Formula, Symmetry, Case, Functional, Remark, A_iso(²⁹Si) [MHz], Anisotropic HF interaction constant b for ²⁹Si (defined by A∥ = a + 2b) [MHz]
alpha-quartz SiO2, -, "complex formed by a Zr-for-Si substitution and a S-for-O substitution, charge +1, spin 1/2, about C1 symmetry, nucleus: Si with 3 O at 1.60 Å and 1 S at 2.13 Å, 2.13 Å from the atom with the most spin", r²SCAN on HSE06 geometries, the isotropic part lacks core polarization, 28.5, 0.66
3C-SiC, -, "vanadium-for-Si substitution, 3C polytype, charge -1, spin 1, about Td symmetry, nucleus: Si with 4 C at 1.88 to 1.89 Å, 4.35 Å from the atom with the most spin, mean of 6 alike", r²SCAN on HSE06 geometries, the isotropic part lacks core polarization, -0.88, -0.19
zinc-blende SiGe, F-43m, "Au on Si's site, an ordered alloy, charge 0, spin 1/2, about Cs symmetry, nucleus: Si with 4 Ge at 2.39 to 2.40 Å, 4.64 Å from the atom with the most spin, mean of 2 alike", DD-PBE0 on HSE06 geometries, "not the lowest state that a search found; the ground state is unsure; sensitive to the k-mesh; rough, as it's sensitive to the k-mesh; the isotropic part lacks core polarization", -11.3, -2.61
diamond cubic Si, Fd-3m, "complex formed by a substitutional C impurity and a substitutional Bi impurity, charge 0, spin 1/2, about C3v symmetry, nucleus: Si with 4 Si at 2.35 to 2.36 Å, 5.6 Å from the atom with the most spin, mean of 3 alike", PBEsol on HSE06 geometries, the isotropic part lacks core polarization, -20.3, -0.58
hafnon (HfSiO4), -, "complex formed by the O vacancy and a F-for-O substitution, charge 0, spin 1/2, about Cs symmetry, nucleus: Si with 2 O at 1.69 Å, with the most spin", r²SCAN on HSE06 geometries, this charge is never the stable one; the isotropic part lacks core polarization, -67.4, -57.7
beta-Si3N4, -, "complex formed by a Hf-for-Si substitution and a Ge-for-Si substitution, charge -1, spin 1/2, about C1 symmetry, nucleus: Si with 4 N at 1.68 to 1.78 Å, 2.89 Å from the atom with the most spin, the higher in isotropic coupling's size of 2 such", DD-PBE0 on HSE06 geometries, this charge is never the stable one; the isotropic part lacks core polarization, 1.95, -6.75